bare MgO(100) slab, one impact of a neutral 25 eV Ar atom, incident along the normal, aimed at a point 0.1 Å from the highest Mg atom, on a line that passes 0.10 Å from Mg at the top and 0.09 Å from O 2.1 Å below the top, slab at 0 K
functional: r2SCAN molecular dynamics
remark: the total energy wasn't well conserved; one trajectory, not a mean
max. recoil KE of any Mg slab atom: 13.00 eV
max. recoil KE of any O slab atom: 10.62 eV